compound  system  theory  remark  thermochemical threshold energy at 0 K [eV]
gas-phase dissociative ionization e⁻ + Ge(OMe)2 → Ge(OMe)⁺ + OCH3 + 2 e⁻  -  ωB97M-V//ωB97X-D3(BJ)  not checked against measurements  10.32
the gas-phase dissociative ionization e⁻ + Si(NMe2)2(NEtMe) → Si(NMe2)2 + NEtMe⁺ (rearranged) + 2 e⁻  -  r2SCAN-D4//ωB97X-D3(BJ)  not checked against measurements  7.37
gas-phase reaction e + Si(NCO) → NCO⁺ + Si + 2e  -  PBE0-D3(BJ)//ωB97X-D3(BJ)  not checked against measurements  16.42
dissociative ionization of gaseous Ru(CO)3(PH3) to Ru(CO)3⁺ + PH3 + 2e⁻ by electron impact  -  r2SCAN-D4//ωB97X-D3(BJ)  not checked against measurements  9.29
gas-phase reaction e + IrF3(OH) → IrF2(OH) + F⁺ + 2e  -  PBE0-D3(BJ)//ωB97X-D3(BJ)  not checked against measurements  21.18
gas-phase dissociative electron attachment e⁻ + ZrCpCl → ZrCl⁻ + Cp  -  PBE0-D3(BJ)//ωB97X-D3(BJ)  not checked against measurements  3.96
SbH2⁻ + I dissociation channel of electron attachment to an isolated SbH2I molecule  -  PBE0-D3(BJ)//ωB97X-D3(BJ)  not checked against measurements  0.86
gas-phase ion-pair formation e⁻ + 1-C4H8 → CH3CHCHCH2⁺ + H⁻ + e⁻  parent molecule: 1-butene  ωB97M-V//ωB97X-D3(BJ)  not checked against measurements  10.10
MoCl⁻ + S dissociation channel of electron attachment to an isolated MoSCl molecule  -  B2GP-PLYP-D3(BJ)//ωB97X-D3(BJ)  not checked against measurements; a ground state's spin is unsure  3.42
gas-phase dissociative electron attachment e⁻ + GeH2(iBu) → GeH2⁻ + iBu  -  r2SCAN-D4//ωB97X-D3(BJ)  not checked against measurements  0.78
ion-pair production in the gas phase (e + SeHCl → SeCl⁺ + H⁻ + e)  -  B2GP-PLYP-D3(BJ)//ωB97X-D3(BJ)  not checked against measurements  11.67
the gas-phase dissociative ionization e⁻ + SiMe3(OH) → SiMe2(OH) + CH3⁺ + 2 e⁻  -  ωB97M-V//ωB97X-D3(BJ)  not checked against measurements  13.79
gas-phase ion-pair formation e⁻ + TaCl3(OiPr) → TaCl3⁻ + OiPr⁺ (rearranged) + e⁻  -  PBE0-D3(BJ)//ωB97X-D3(BJ)  not checked against measurements; a ground state's spin is unsure  8.81
the gas-phase dissociative ionization e⁻ + Al(tBu)3 → Al(tBu)2⁺ + tBu + 2 e⁻  -  PBE0-D3(BJ)//ωB97X-D3(BJ)  not checked against measurements  8.46
the gas-phase dissociative electron attachment e⁻ + 1,3-C4F6 → CF2CFCFCF + F⁻  parent molecule: hexafluoro-1,3-butadiene  PBE0-D3(BJ)//ωB97X-D3(BJ)  not checked against measurements  2.18
gas-phase ion-pair formation e⁻ + WCl5(SMe) → WCl4(SMe)⁺ + Cl⁻ + e⁻  -  r2SCAN-D4//ωB97X-D3(BJ)  not checked against measurements  6.55
the gas-phase dissociative electron attachment e⁻ + SiH3I → SiH2I⁻ + H  -  B2GP-PLYP-D3(BJ)//ωB97X-D3(BJ)  not checked against measurements  1.65
the gas-phase dissociative ionization e⁻ + MoO2S → MoOS⁺ + O + 2 e⁻  -  B2GP-PLYP-D3(BJ)//ωB97X-D3(BJ)  not checked against measurements  14.19
the gas-phase dissociative electron attachment e⁻ + B(vinyl)Cl2 → B(vinyl)Cl + Cl⁻  -  B2GP-PLYP-D3(BJ)//ωB97X-D3(BJ)  not checked against measurements  1.63
gas-phase dipolar dissociation e⁻ + Co(SiCl3)(CO)2 → Co(SiCl3)(CO)⁻ + CO⁺ + e⁻  -  r2SCAN-D4//ωB97X-D3(BJ)  not checked against measurements; a ground state's spin is unsure  12.80
gas-phase dissociative electron attachment e⁻ + TiCp(NMe2) → Ti(NMe2)⁻ + Cp  -  r2SCAN-D4//ωB97X-D3(BJ)  not checked against measurements  3.72
the gas-phase dissociative electron attachment e⁻ + SiF3(SH) → SiF2(SH) + F⁻  -  PBE0-D3(BJ)//ωB97X-D3(BJ)  not checked against measurements  3.36
gas-phase dissociative electron attachment e⁻ + InMeCl2 → InCl2⁻ + CH3  -  ωB97M-V//ωB97X-D3(BJ)  not checked against measurements  -0.60
gas-phase dissociative electron attachment e⁻ + Ru(chd)(CO) → Ru(CO)⁻ + chd  chd: 1,3-cyclohexadiene  r2SCAN-D4//ωB97X-D3(BJ)  not checked against measurements  1.52
gas-phase dissociative ionization e⁻ + SiCl3(NEtMe) → SiCl2(NEtMe) + Cl⁺ + 2 e⁻  -  PBE0-D3(BJ)//ωB97X-D3(BJ)  not checked against measurements  17.59
gas-phase dissociative ionization e⁻ + disilazane → NSi2H6 + H⁺ + 2 e⁻  -  CCSD(T)//ωB97X-D3(BJ)  not checked against measurements  18.31
gas-phase dissociative ionization e⁻ + GeCl3(dmae) → GeCl3⁺ + dmae + 2 e⁻  dmae: 2-dimethylaminoethoxo  ωB97M-V//ωB97X-D3(BJ)  not checked against measurements  12.26
dissociative electron capture by gaseous BrNO to give NBr + O⁻  -  ωB97M-V//ωB97X-D3(BJ)  not checked against measurements  3.97
gas-phase dissociative electron attachment e⁻ + SiCl4(NHMe2) → SiCl4⁻ + HNMe2  -  B2GP-PLYP-D3(BJ)//ωB97X-D3(BJ)  not checked against measurements  -0.46
gas-phase reaction e + IrO2Cl2 → IrO2Cl + Cl⁺ + 2e  -  ωB97M-V//ωB97X-D3(BJ)  not checked against measurements  14.30
the gas-phase dissociative electron attachment e⁻ + ZrCl2(NMe2)2 → ZrCl2(NMe2) + NMe2⁻  -  ωB97M-V//ωB97X-D3(BJ)  not checked against measurements  3.31
ion-pair production in the gas phase (e + SCl3 → SCl2⁺ + Cl⁻ + e)  -  ωB97M-V//ωB97X-D3(BJ)  not checked against measurements  6.50